First-principles data

crystal & space group & system & theory & remark & result \\
\hline
N replacing O near the interface of an amorphous Al₂O₃ layer on amorphous In₃GaZn₂O₈ & - & 0.1 Å into the amorphous In3GaZn2O8 from interface 1, at a site bonded to 1 Al + 1 Ga + 1 In & HSE06 hybrid DFT & one site in one model; the glass itself may hold the carrier; includes a wider rearrangement of the stack; an unsure charge correction; its depth differs with its charge; this method missed its lab check; includes rebonding & mass-weighted atomic displacement on charge capture or emission, ΔQ (+3/-1) 34.6 amu^½ Å \\
fluorinated α-Al₂O₃(0001), θ(F) = 10.2 nm⁻² & - & reaction Al* + 3 F* + 2 Hdmae(g) → Al vacancy + AlF(dmae)2(g) + 2 HF(g) (dmae = 2-dimethylaminoethoxide) at a top Al atom (originally bonded to 3 F and 3 O), in a rebuilt form of the surface, 1.37 nm² cell & rev-vdW-DF2//r2SCAN+rVV10 & r2SCAN+rVV10 missed its lab check on which materials etch; the surface has many rebuilt forms, and lower ones may exist & energy of the overall reaction per atom removed 3.21 eV \\
non-crystalline In-Ga oxide of metal composition In:Ga = 2:1 & - & O atom (neighbours Ga at 1.88 Å (which has 4 O), Ga at 1.91 Å (4 O), In at 2.30 Å (6 O), In at 2.34 Å (6 O); 3.99 Å from the defect) at an O vacancy holding one H (charge +1; as H on metal; the missing O was bonded to 3 In and 1 Ga; nearest metals In at 2.2 Å, In at 2.2 Å, In at 2.2 Å, Ga at 2.3 Å and Ga at 4.0 Å) & r2SCAN meta-GGA & such values missed their lab check; a learned potential made the glass & NQCC C_Q for ¹⁷O -3.99 MHz; quadrupolar asymmetry 0.22 \\
cubic ordered AlSb₀.₁₂₅As₀.₈₇₅ & F4̄3m, cubic & Be(Al), an ordered alloy, on the 16e site with 3 As + 1 Sb neighbours at a mean 2.49 Å & r2SCAN with HSE06 band edges + a hydrogenic model with r2SCAN's band mass & this method missed its lab check & (0/-1) thermodynamic transition level above the valence band edge 0.08 eV; (0/-1) thermodynamic transition level below the conduction band edge 1.57 eV \\
beta-Si₃N₄ (0001) (clean surface) & - & O atom (bonded to C and Si, and to Si of the surface; O-C 1.49 Å, O-Si 1.85 Å, O-surface Si 1.75 Å) of intact adsorbed Si(OEt)4, coverage 0.67 per nm² & r2SCAN on r2SCAN+rVV10 geometries & the surface is metastable, as it has a lower form; partly dissociated, with a bond stretched by over 18% & net Bader charge of the oxygen atom in the ground state -1.44 e; Bader charge of O with the core hole (hole charge included) -0.86 e; extra electrons in the adsorbate's Bader volumes with the core hole relative to the ground state (overestimate of charge transfer) 0.19 \\
polar orthorhombic (Pca21) HfO2 with Al on 6.25% of the cation sites and Ta on 6.25% of the cation sites & - & (001) film at 0% biaxial strain, one quasi-random Hf28Al2Ta2O64 cell, uniform polarization reversal with the polar and spacer layers swapping roles & DFT-LDA & not checked against measurements & polarization reversal barrier 56.0 meV per formula unit; relative energy of the reversed state (initial state = 0, dopants not redistributed) 8.7 meV per formula unit; spontaneous polarisation along c, taken as half the switched charge 52.7 μC/cm² \\
Ti(CH3CH(CH3)O)4 adsorbed on Si-terminated C54-TiSi2(111) precovered with 2.8 CH3CH(CH3)O per nm² & - & 1.82 nm² cell & rev-vdW-DF2 & the surface itself rearranges; the search may have missed a lower arrangement of the layer & q_Bader(ads) -0.09 e; change in surface work function after adsorption 0.24 eV; top harmonic vibrational frequency of the adsorbed species 3028 cm-1 \\
SiHCl₂ adsorbed on Si-terminated TaSi₂(101̄2) precovered with 17.7 Ta per nm² & - & 1.53 nm² cell & optB88-vdW//rev-vdW-DF2 & the same calculation in rev-vdW-DF2 missed its lab check on clean surfaces; an adsorbed state may be short-lived; the layer has a lower arrangement that the search missed & formation energy taking HCl(g), SiH₄(g) and H₂(g) as reference states -4.07 eV \\
a 3-atom Nb cluster on bare monoclinic HfO2(-111) & - & unreacted with the surface & rev-vdW-DF2 & the same calculation in r2SCAN+rVV10 missed its lab check; the heaped form may be barely stable, or a saddle & E_upright/heaped − E_flat 1.94 eV \\
InGaZnO₄:V (R3m, 11.1% substitution on the Ga site, [V] = 1.4×10²¹ cm⁻³) & - & crystal with Ga and Zn in separate layers, periodic array of neutral dopants, at the undoped r2SCAN lattice, site symmetry m, no spin-orbit coupling & HSE06 on r2SCAN geometries & not checked against measurements; another form is close in energy, and other methods may prefer it & magnetic moment per dopant atom 2 μ_B; μ(V) 1.84 μ_B; spin moment on the atoms adjacent to V 0.01 μ_B \\
CH₃CH(CH₃)OH* → CH₃CH(CH₃)O* + H* step on an Ru(0001) slab with 1.9 chd per nm² already adsorbed & - & 1.59 nm² cell, chd: 1,3-cyclohexadiene & RPBE//rev-vdW-DF2 & the clean surface's cell may differ in width & transition-state destabilization relative to the clean surface, both energies referenced to the gas (positive = less stable) 0.13 eV \\
amorphous Ga-Zn oxide (Ga:Zn = 1:5) & - & O atom (bonded to 1 Ga and 3 Zn; 2.89 Å from the defect) at an O vacancy holding one H (charge +1; as H on metal; the missing O was bonded to 5 Zn; nearest metals Zn at 2.1 Å, Zn at 2.1 Å, Zn at 2.4 Å, Zn at 2.4 Å and Zn at 2.8 Å) & r2SCAN meta-GGA & such values missed their lab check; a learned potential made the glass & NQCC C_Q for ¹⁷O -3.90 MHz; quadrupolar asymmetry 0.22 \\
the second transition state in the aqueous oxidation of the Si-Ge bond of Si(GeH3)(OH)2-GeH3 (a cluster model of SiGe) by HO2⁻ & - & 1 further explicit water, etchant at 1 mol/L, multistep oxidation; at this point: Ge-O forms, Si-Ge breaks, O-O breaks and H transfer & B3LYP-D4/C-PCM & - & Si–Ge(leaving group) distance 2.505 Å; imaginary frequency (absolute value) 385 cm-1 \\
gaseous Y(NEtMe)2(OH)⁻ & - & doublet, anion of: bis(ethylmethylamido)(hydroxo)yttrium & ωB97X-D3(BJ) & - & r(Y-N) (center to ligand) 2.215 Å; distance between the yttrium and oxygen atoms 2.065 Å; angle between two Y–N bonds 107 degrees; smallest N–Y–O bond angle 105 degrees; largest nitrogen–yttrium–oxygen bond angle 113 degrees \\
ordered Hf₀.₅Zr₀.₅O₂ & Pc, monoclinic & La(Hf)-N(O), polar orthorhombic phase, Hf and Zr in alternate (001) planes, charge +1, spin 1/2, on the O site with 2 Hf and 2 Zr at a mean 2.19 Å, about C1 symmetry & r2SCAN on HSE06 geometries & this charge is never the stable one & spin population summed over all Hf atoms 0.00 electrons; spin population summed over all La atoms 0.00 electrons; spin population summed over all N atoms 0.65 electrons; spin population summed over all O atoms 0.35 electrons; spin population summed over all Zr atoms 0.00 electrons \\
H-terminated Si(110) except at the reaction site & - & reaction CH3* + H* → CH4(g) (recombinative desorption) at two top atoms that face each other across a trough (Si-CH3 and Si-H), 1.25 nm² cell & r2SCAN+rVV10 & - & ΔE_ZPE for the forward barrier, measured from the beginning of the path -0.12 eV; ZPE(separated products) − ZPE(initial state) 0.00 eV \\
vacant O site near the boundary between non-crystalline Y₂O₃ and non-crystalline SiO₂ & - & 4.3 Å into the amorphous Y2O3 from interface 1, at a site bonded to 3 Y & HSE06 hybrid DFT & one site in one model; a lower structure may be missing; this method missed its lab check & ε_vert(+2→+1) − E_VBM(a-Y₂O₃) 4.83 eV; Franck-Condon shift in the final state of the +2 → +1 charge transition 1.10 eV; ε_vert(+1→+2) − E_VBM(a-Y₂O₃) 2.52 eV; Franck-Condon shift in the final state of the +1 → +2 charge transition 1.21 eV; mass-weighted atomic displacement on charge capture or emission, ΔQ (+2/+1) 4.0 amu^½ Å \\
amorphous indium gallium zinc oxide with an atomic ratio of In:Ga:Zn = 3:2:1 & - & O atom (bonded to 1 In and 2 Zn; 3.78 Å from the defect) at interstitial H (charge +1; as a hydroxyl; nearest metals Ga at 2.4 Å, Zn at 2.4 Å, Zn at 2.6 Å, In at 2.6 Å and In at 2.7 Å) & HSE06 on r2SCAN geometries & such values missed their lab check; a learned potential made the glass & NQCC C_Q for ¹⁷O 6.64 MHz \\
cubic carborundum & F4̄3m, cubic & in biaxial tension in (110), equal strains in the plane, free along its normal & RPBE & - & average biaxial true stress at 0.8% equibiaxial strain 4.14 GPa; average biaxial true stress at 2% equibiaxial strain 9.92 GPa; average biaxial true stress at 4% equibiaxial strain 18.4 GPa; average biaxial true stress at 6% equibiaxial strain 25.4 GPa; average biaxial true stress at 8% equibiaxial strain 31.0 GPa; average biaxial true stress at 10% equibiaxial strain 35.3 GPa \\
CO₂* scission to CO* + O* on Si-terminated Mo₃Si (110) precovered by 3.0 CO nm⁻² & - & 1.35 nm² cell & rev-vdW-DF2 & - & C–O distance in the transition state, breaking bond 1.58 Å; magnitude of the TS imaginary frequency with the slab atoms held fixed 178 cm-1; total net Bader charge of the adsorbed species in the TS geometry -1.29 e; E_ZPE(TS) − E_ZPE(IS) -0.05 eV \\
rock salt AlN with Be on 12.5% of the cation sites and Zr on 12.5% of the cation sites & - & stress-free, one quasi-random Al36Be6Zr6N48 cell & r2SCAN meta-GGA & the same calculation in r2SCAN+rVV10 missed its lab check & energy difference from the wurtzite phase, E − E_wurtzite 283.7 meV per formula unit \\
rhombohedral lanthanum aluminium oxide & R3̄c, rhombohedral & Ti(La) & HSE06 hybrid DFT & this method missed its lab check on levels & spectral width of the emission at T = 300 K (e⁻ capture, initial q = +1) 0.78 eV \\
bare Al(111) & - & W atom (in Cl3W; bonded to 3 Cl, and to 6 Al of the surface) of the adsorbed product of the step WCl4* → WCl3* + Cl* (earlier: WCl5 dissociates at its bond to Cl), coverage 0.91 per nm² & PBEsol ΔSCF on r2SCAN+rVV10 geometries & not checked against measurements; the product may have lower forms; less sure for a transition metal in a compound & work-function-corrected W 4f7/2 binding energy shift vs. W with 6 bonded F neighbours in WF₆ vapour (Φ of the adsorbate-free surface added) -10.29 eV \\
interface model of monoclinic HfO₂(001) on a-SiO₂ & - & Hf atom (bonded to 6 O at 2.05 to 2.30 Å; 2.1 Å from the defect's centre; 4.1 Å into the monoclinic HfO2 from the interface) at an O vacancy (charge 0; 5.9 Å into the monoclinic HfO2 from the interface) in a stack & r2SCAN ΔSCF on HSE06 geometries & atoms' shifts narrowly missed their lab check; one small model of the interface; the frozen core made Hf's shifts 21% too large in test molecules & defect-induced shift in the Hf 4f binding energy of the same atom -0.77 eV \\